aqueous oxidation of the Si-Si bond of Si(OH)3-SiH2BH3⁻ (a cluster model of boron-doped silicon) by H2O2, stepwise oxidation mechanism, 3 additional explicit waters, etchant concentration 1 mol/L
functional: PBE0-D3(BJ)/SMD//B3LYP-D4
remark: this method missed its lab check; the change with temperature is unreliable; a lower path may exist
log10 of the Eyring rate constant per bond (s⁻¹) at 80 °C and 1 M etchant: -5.1

titanium nitride TiN (Fm-3m, No. 225), under equibiaxial tensile strain in the (110) plane, relaxed along the normal
functional: r2SCAN
remark: run without spin, though a magnetic state lies lower at the highest stress; past the first instability in r2SCAN
dilatation (V − V_0)/V_0 at ε_biaxial = 10%: 15.6 %
dilatation (V − V_0)/V_0 at ε_biaxial = 12%: 19.2 %
dilatation (V − V_0)/V_0 at ε_biaxial = 14%: 22.7 %
dilatation (V − V_0)/V_0 at ε_biaxial = 16%: 26.3 %
dilatation (V − V_0)/V_0 at ε_biaxial = 18%: 30.0 %
dilatation (V − V_0)/V_0 at ε_biaxial = 20%: 33.6 %

H2* → 2 H* on C2H5-precovered Ru(0001) (3.9 C2H5/nm²), slab area 1.02 × 10⁻¹⁴ cm² per cell
functional: harmonic transition-state theory on rev-vdW-DF2
remark: this method missed its lab check on clean surfaces' barriers; an adsorbed state may be short-lived
log10(k_f/s⁻¹) at 200 °C: 11.3
log10(k_f/s⁻¹) at 300 °C: 11.7
log10(k_f/s⁻¹) at 400 °C: 12.0

gaseous SiMe2(OEt), name: ethoxodimethylsilicon
functional: r2SCAN-D4//ωB97X-D3(BJ)
remark: not checked against measurements
vertical ionization potential: 7.17 eV
adiabatic IP: 5.99 eV
EA_v: 0.18 eV
AEA: 0.79 eV
vertical detachment energy of the anion: 1.42 eV

gas-phase reaction Si(NMe2)3(NiPr2) → Si(NMe2)3 + NiPr2
functional: PBE0-D3(BJ)
remark: not checked against measurements
bond dissociation energy at 298 K (as an enthalpy): 369.2 kJ mol⁻¹
reaction entropy at 298 K and 1 bar: 246 J/(mol K)

amorphous TiO2 with 4.1 OH per 100 Å² of surface, reaction O-[C4H12NSi]* + Ru(EtCp)2 → O-Ru(EtCp)* + [C4H12NSi]EtCp* (Ru(EtCp)2 = bis(ethylcyclopentadienyl)ruthenium) at a full inhibitor layer of bis(dimethylamino)dimethylsilane (bound by SiMe2(NMe2)2 + H* → SiC4H12N* + C2H7N; 2.0 per nm²), less one molecule per cell,, 1.46 nm² of surface per supercell
functional: optB88-vdW//r2SCAN+rVV10
remark: not checked against measurements; an unconfirmed saddle; one patch of a glass that a learned potential made
transition-state energy relative to the separated reactants: 2.24 eV
E_a from the adsorbed state: 3.51 eV

amorphous indium gallium zinc oxide with an atomic ratio of In:Ga:Zn = 1:1:4, O atom (bonded to 1 In, 1 Ga and 2 Zn; 2.62 Å from the defect) at interstitial H (charge -1; as H on metal; nearest metals Zn at 1.6 Å, Zn at 1.7 Å, Zn at 2.9 Å, Ga at 3.2 Å and In at 3.5 Å)
functional: r2SCAN
remark: not checked against measurements; a learned potential made the glass; usually not the lowest form at this charge; includes a lasting rearrangement of the glass; without the cell's charged background, about 0.2 eV higher per unit of positive charge; with the core hole its sign may differ
ΔE_B(O 1s, initial state) with respect to the pristine-film O average: 0.39 eV
defect-induced initial-state shift in the O 1s binding energy of the same atom: -0.35 eV

gas-phase dissociative electron attachment e⁻ + HfF2(NMe2)2 → HfF(NMe2)2⁻ + F
functional: r2SCAN-D4//ωB97X-D3(BJ)
remark: not checked against measurements
0 K thermochemical threshold energy: 6.67 eV

second transition state in the aqueous cleavage of the Si-Si bond of Si(SiH3)(NH2)(OH)-SiH3 (a cluster model of silicon with nitrogen) by water, 3 further explicit waters, in pure water, associative path; at this point: Si-Si breaks and H transfer
functional: ωB97M-V/SMD//B3LYP-D4
Si–Si(leaving group) Wiberg bond index: 0.16
partial charge on the central Si from IAO population analysis: 1.41 e
intrinsic atomic orbital (IAO) charge of the departing silicon: -0.26 e

hydroxylated (1-102)-oriented α-Al2O3 slab with 4.1 singly coordinated and 4.1 bridging OH groups per nm², surface O atom (bonded to 4 Al; 3.5 Å below the surface's top heavy atom; O-Al 1.83 to 2.13 Å; one of 5 alike)
functional: r2SCAN on r2SCAN+rVV10 geometries
Bader charge on O in the ground state: -1.67 e
Bader atomic charge q(O) in the core-hole final state, hole charge counted: -0.96 e

cleavage of the Si–O bond by HCl in water for the Si(OSiH3)F2-OSiH3 cluster model of SiO2, associative route in 1 M pre-associated etchant with 3 extra explicit solvent waters
functional: ωB97M-V/SMD//B3LYP-D4
remark: this method missed its lab check
gas-phase electronic contribution to the activation free energy at 25 °C: 27.9 kJ mol⁻¹
solvation contribution to the Gibbs free energy of activation (implicit solvent, 25 °C): -3.8 kJ mol⁻¹
ZPE contribution to ΔG‡ at 25 °C: 8.4 kJ mol⁻¹
ΔH‡_thermal (25 °C, excl. ZPE): 1.0 kJ mol⁻¹
entropic component of the activation free energy (−TΔS, 25 °C): 56.2 kJ mol⁻¹

perovskite compound LaAlO3, film with 0% biaxial strain in the (111) plane, C2/c symmetry, pseudocubic frame with a ≤ b ≤ c, single-domain state at constant strain and 0 K
functional: r2SCAN+rVV10 with PBEsol's Born charges and ε∞
remark: not checked against measurements; its symmetry isn't settled
min. principal dielectric constant (static): 25.3
intermediate principal static relative permittivity: 26.0
largest principal zero-frequency dielectric constant: 27.6

neutral Be atom interacting with a neutral Cu atom in vacuum, lowest electronic state found, relative to the separated-atom limit
functional: scalar-relativistic ωB97M-V
remark: not checked against measurements
interaction potential at an internuclear distance of 0.35 Å: 656.0 eV
interaction potential at an internuclear distance of 0.4 Å: 469.3 eV
interaction potential at an internuclear distance of 0.45 Å: 345.6 eV
interaction potential at an internuclear distance of 0.5 Å: 258.0 eV
interaction potential at an internuclear distance of 0.6 Å: 145.1 eV
interaction potential at an internuclear distance of 0.7 Å: 82.57 eV

monoclinic HfO2, complex of a tungsten substitutional on hafnium and a hafnium vacancy, charge -2, atom: W with 7 O at 1.77 to 2.29 Å, part of the defect
functional: HSE06 ΔSCF on r2SCAN geometries
remark: such values missed their lab check, which had only other elements
W 4f binding energy minus that of tungsten substituting for hafnium in charge state +2: -1.15 eV

gaseous CoCl2(PMe3)⁺, cation of: dichloro(trimethylphosphine)cobalt
functional: ωB97M-V//ωB97X-D3(BJ)
spin multiplicity of the ground state: 3

W(NtBu)2(NMe2)2 adsorbed on bare Cu(111), adsorbed without dissociation, 0.67/nm²
functional: rev-vdW-DF2
shortest interfacial N-Cu bond, adsorbate N to substrate Cu: 2.15 Å